* orthorhombic TiNbCo4Al2 (Pmm2), +2% uniaxial strain along [001]: RPBE density of states within about 0.2 eV of the Fermi level 0.969 states/eV per atom
* tetragonal Co2PtPd5 (P4/mmm): LDA (VWN) density of states within about 0.2 eV of the Fermi level 1.536 states/eV per atom, spin polarisation near the Fermi level -57.57 %, largest spin moment on one atom 1.986 μB
* hexagonal ZrN (P63/mmc), -1.5% biaxial strain in the (0001) plane, other dimensions held: LDA density of states within about 0.2 eV of the Fermi level 0.277 states/eV per atom
* orthorhombic ZrPdSi2 (Pmc21): r²SCAN density of states within about 0.2 eV of the Fermi level 0.475 states/eV per atom
* monoclinic RuNi3Si4 (Pm): RPBE density of states within about 0.2 eV of the Fermi level 0.229 states/eV per atom
* NbTe2, two-dimensional (2D) nanosheet: PBEsol density of states within about 0.2 eV of the Fermi level 0.732 states/eV per atom, mean in-plane Young's modulus of the sheet 60.77 N/m
* cubic Co2FeCd (Fm-3m), on the lattice of Co2FeAl: r²SCAN density of states within about 0.2 eV of the Fermi level 0.835 states/eV per atom, mean Fermi velocity 3.215 10⁵ m/s, spin polarisation near the Fermi level -64.10 %, largest spin moment on one atom 2.833 μB
* rhombohedral NbSSe (R3m), on the lattice of MoSSe: LDA density of states within about 0.2 eV of the Fermi level 0.830 states/eV per atom, mean Fermi velocity 2.554 10⁵ m/s